DFT results

formula & case & functional & d(Si–Ge) in the product (shorter of the two new bonds) [Å] & final-state Si–Ge bond length (longer of the two bonds formed) [Å] \\
\hline
Si(001)-(2×1):H surface, apart from the reacting sites & reaction Si3H8(g) → Si2H5* + SiH3* (dissociative adsorption) at the two atoms of one dimer (bare Ge and bare Ge), 2.36 nm² surface cell & r²SCAN+rVV10 & 2.37 & 2.38 \\